Compound & Symmetry & Case & Method & Remark & Computed energy band gap [eV] \\
\hline
AgInSSe & No. 160 & 1 + 1 superlattice & DFT-HSE06 & doubtful & 0.7 \\